Simulation summary

When an ordered monolayer of the phosphonic acid C8H19O3P (R-PO(OH)2 → RPO3H* + ½ H2, R = octyl) on bare Cu(100) (5.26 molecules per nm², 2 per cell) is calculated with optB88-vdW on rev-vdW-DF2 geometries (remark: this kind of calculation missed its lab check; such changes were mostly too negative; noisy by about 0.05 eV; a proton has passed between the heads, so the equation gives their average form), the work function shift ΔΦ on coating is -0.83 eV.
When the gas-phase oxidative addition Ir(EtCp) + CH3CH2I → Ir(C2H5)(EtCp)I is calculated with PW6B95-D3(BJ)//ωB97X-D3(BJ) (remark: the same calculation in ωB97M-V missed its lab check on transition metals' reaction enthalpies; strong spin-orbit coupling is left out), the molar reaction enthalpy Δ<sub>r</sub>H at T = 298 K is -385.8 kJ/mol.
When the initial uptake of tricarbonyl(trimethylenemethane)ruthenium after the inhibitor ethanol (100 Pa; a full layer wherever it stays) on bare (100) face of TiN vs. amorphous SiO<sub>2</sub> with 4.1 OH per nm² (precursor gas at 10 Pa) is calculated with transition-state theory on rev-vdW-DF2//r2SCAN+rVV10 (no better than guessing on published processes) (remark: this method missed its lab check on sticking probabilities; first steps on ideal surfaces, not a film's selectivity; one patch of a glass that a learned potential made; the reference surface relaxed to a lower form; the slab has a lower form; this approach missed its lab check on selectivity; uptake on TiN(100) may be too low), the lg of the uptake rate on TiN(100) relative to that on SiO<sub>2</sub>, at 150 °C is -23.7.
When HCl attack on an YCl<sub>2</sub>(H<sub>2</sub>O)-OY(OH)<sub>2</sub>(H<sub>2</sub>O) cluster representing Y<sub>2</sub>O<sub>3</sub> with Y–O bond rupture in aqueous medium (explicit solvation by 3 extra waters, 1 molar etchant in preassociated form, bond from metal to entering group formed first) is calculated with ωB97M-V/SMD//B3LYP-D4 (remark: this method missed its lab check; includes the metal's uptake of water; the metal may hold too few waters; forms with a further bridge, which can be much lower, were left out), the ΔE<sub>el</sub>(separated reactants → reactant complex) is -221.1 kJ/mol, the electronic energy change from the separated reactants to the first transition state (forming the Y-Cl bond) is -201.4 kJ/mol, the ΔE<sub>elec</sub> of Int1 (incoming non-aqua ligand coordinated to the metal, bond not yet cleaved) relative to infinitely separated reactants is -230.0 kJ/mol, the electronic energy of TS2 (2 H transfers) relative to the separated reactants is -154.5 kJ/mol, the electronic energy of the second intermediate (bond intact, new non-water ligand on the metal) relative to separated reactants is -173.7 kJ/mol and the electronic energy of TS3 (Y-O bond cleavage) relative to the separated reactants is -159.0 kJ/mol.
We ran r2SCAN+rVV10//rev-vdW-DF2 on Mo(C<sub>6</sub>H<sub>6</sub>)<sub>2</sub>/MoSi<sub>2</sub>(10-11) (hexagonal phase, Si termination) (remark: the same calculation in rev-vdW-DF2 missed its lab check on binding energies) and found that its harmonic ΔG<sub>ads</sub> at 200 °C, 10 Pa is -0.11 eV, its harmonic ΔG<sub>ads</sub> at 300 °C, 10 Pa is 0.13 eV and its harmonic ΔG<sub>ads</sub> at 400 °C, 10 Pa is 0.38 eV.
When one HF molecule in Si<sub>4</sub>O<sub>5</sub>N<sub>2</sub> (amorphous) (lowest-energy solute site in one amorphous cell, centred 2.6 Å from the nearest atom of the solute-free host, minimum solute–host separation r(H–N) = 1.62 Å) is calculated with r2SCAN on r2SCAN+rVV10 geometries (remark: not checked against measurements; a learned potential made the glass; for the intact gas, which may also react with the glass), the solution energy E<sub>sol</sub> (gas-phase reference, negative = bound) is -0.43 eV.
When a C atom (in a molecule with no bond to the surface; bonded to 2 H, C and Ga; one of 3 alike) of intact adsorbed GaEt3 on amorphous SiO2 with 4.1 Si-CH3 per nm² (coverage 0.69 per nm²) is calculated with HSE06 ΔSCF on r2SCAN+rVV10 geometries (remark: its lab check passed, but had no case like this; one small patch, and a learned potential made the glass), the C 1s binding energy (referenced to the vacuum level of the adsorbate-free surface, calibrated to one measured line) is 288.14 eV.
When an In atom (bonded to 6 O; 2.81 Å from the defect) at interstitial H (charge +1; as a hydroxyl; nearest metals In at 2.3 Å, Zn at 2.4 Å, Zn at 2.4 Å, Ga at 2.7 Å and In at 2.8 Å) in amorphous InGaZnO4 (cooled at 3 K/ps) is calculated with LAK on r2SCAN geometries (remark: such values missed their lab check, which had only other elements; a learned potential made the glass; includes a lasting rearrangement of the glass), the ¹¹⁵In NMR quadrupolar coupling parameter C_Q is -151 MHz.
We ran PBE0-D3(BJ) on the gas-phase reaction ReCp(CO)2(PMe3) → ReCp(CO)(PMe3) + CO and found that its interatomic distance from rhenium to the carbon atom of the leaving ligand in the reactant is 1.888 angstrom, its overall Wiberg-Mayer bond order between the leaving ligand and the rest of the complex is 1.27, its compliance-based force constant of the bond that breaks is 425 N/m, its q<sub>Bader</sub>(leaving ligand) in the reactant is -0.42 e and its electronic bond dissociation energy without fragment relaxation is 372 kJ/mol.
We ran DFT (PBEsol) on the iron interstitial in cubic diamond (carbon) (in the lowest-lying minimum on its diffusion path) (remark: a rival form or path lies close; the same calculation in r2SCAN missed its lab check) and found that its relaxation volume of the defect with charge 0 is 15.1 Å^3.
When the gas-phase dissociative ionization e⁻ + InH3(py) → InH2(py)⁺ + H + 2 e⁻ (py: pyridine) is calculated with PBE0-D3(BJ)//ωB97X-D3(BJ) (remark: not checked against measurements), the thermodynamic energy threshold E<sub>thr</sub> at 0 K is 8.21 eV.
When the reaction B-N + NH3 → B-NH2 + H-N of one molecule with one B-N bond in sp²-bonded amorphous BN (in the absence of the molecule, at one typical unreacted 1.46 Å bond, where the B to be attacked has 3 N ligands and the leaving N binds 3 B at 106° and 128° to that bond) is calculated with r2SCAN+rVV10 (remark: the glass is a bond-switching model), the q<sub>Bader</sub>(attacked B) is 2.27 e and the atoms-in-molecules (AIM) net charge of the leaving nitrogen is -2.29 e.
We ran ωB97M(2) with measured sublimation enthalpies and rev-vdW-DF2's formation energy of the solid on the reaction 1/2 [Cu(iPr-amd)]2(g) + 25/6 [AlH(CH3)2]2(g) → CuAl2(s) + 1/3 Al(iPr-amd)(CH3)2(g) + 2/3 AlH2(iPr-amd)(g) + 16/3 Al(CH3)3(g) + 7/2 H2(g) (iPr-amd: N,N'-diisopropylacetamidinate) (remark: the same calculation in ωB97M-V missed its lab check) and found that its ΔH<sub>r</sub> at 298 K is 1.03 eV.
We ran ωB97X-D3(BJ) on gaseous BCl2(NH2) (name: aminodichloroborane) and found that its zero point energy (ZPE) is 0.932 eV, its lowest harmonic wavenumber ν̃_min is 264 cm-1 and its highest harmonic frequency is 3736 cm-1.
We ran DFT (PBEsol) on the Σ33(714)[11-2] symmetric tilt boundary in a bcc Mo bicrystal (remark: not checked against measurements) and found that its W<sub>sep</sub> is 4.71 J/m^2.
We ran HISS on a vacancy on the aluminum sublattice in aluminum nitride (total magnetic moment 2 μB for q = -1 and 1 μB for q = -2) (remark: such barriers missed their lab check, and real ones can be far lower) and found that its nonradiative electron capture barrier in the Marcus approximation, charge state -1 before capture is 2.26 eV and its Marcus hole-capture barrier, q = -2 is 1.15 eV.
We ran ωB97M-V//ωB97X-D3(BJ) on the gas-phase ion-pair formation e⁻ + Mo(NtBu)2H2 → Mo(NtBu)2H⁺ + H⁻ + e⁻ (remark: not checked against measurements) and found that its thermodynamic energy threshold E<sub>thr</sub> at 0 K is 8.92 eV.
We ran ωB97M-V with measured sublimation enthalpies and rev-vdW-DF2's formation energy of the solid on the reaction Co(EtCp)2(g) + 2 SiH3CH3(g) → CoSi2(s) + 2 cyclo[C(CHCH3)CHCHCHCH](g) + C2H4(g) + 5 H2(g) (remark: this method missed its lab check) and found that its ΔH<sub>r</sub> at 298 K is 1.72 eV.
We ran PBEsol on r2SCAN geometries on palladium diffusion by exchange with a vacancy in scandium trialuminide [No. 221] (on the Al sublattice, in a pair with one Al vacancy) (remark: not checked against measurements) and found that its solute–vacancy binding energy (positive = attractive) is -0.10 eV.
We ran r2SCAN-D4//ωB97X-D3(BJ) on the gas-phase ion-pair formation e⁻ + IrCl3Br → IrCl3⁺ + Br⁻ + e⁻ (remark: not checked against measurements; a ground state's spin is unsure) and found that its thermodynamic energy threshold E<sub>thr</sub> at 0 K is 8.01 eV.
When Au_5 on bare Si(100)-p(2×2) with tilted (buckled) dimers (lowest-lying isomer found, unreacted with the support) is calculated with DFT (PBEsol) (remark: the same calculation in r2SCAN+rVV10 missed its lab check; may include a change of the surface itself; rests on an intact structure that is metastable against reacting with the surface), the detachment energy of one atom to an isolated adatom is 0.54 eV.
When V_O in amorphous In-Ga-Zn-O (In:Ga:Zn = 1:1:4 at. ratio) (156-atom supercell, sample 4) is calculated with HSE06 (relaxed in HSE06) (remark: a learned potential made the glass; not checked against measurements; the highest saddle's energy is only estimated), the long-range migration barrier from the lowest-energy site, charge state +2 is 1.61 eV.
We ran ωB97M-V//ωB97X-D3(BJ) on gaseous TaF4(NHMe) (name: tetrafluoro(methylamido)tantalum) and found that its contribution of tantalum 5d atomic orbitals to the molecular orbital holding the excess electron in the relaxed anion is 72 %, its contribution of fluorine 2p atomic orbitals to the molecular orbital holding the excess electron in the relaxed anion is 13 %, its portion of the geometry-optimised anion's extra-electron orbital falling outside the shells occupied in the free atoms is 8 % and its root-mean-square radius of the excess electron's orbital at the optimized anion geometry is 1.5 angstrom.
We ran r2SCAN+rVV10 on tetragonal (P42/nmc) HfO<sub>2</sub> co-doped with 3.12 at.% Gd and 3.12 at.% Nb (cation basis) (zero pressure, one Hf<sub>30</sub>GdNbO<sub>64</sub> SQS) and found that its Gd effective coordination number is 7.7, its average length of bonds to Gd is 2.324 angstrom, its Hf effective coordination number is 6.6, its average length of bonds to Hf is 2.137 angstrom, its Nb effective coordination number is 4.2 and its average length of bonds to Nb is 1.915 angstrom.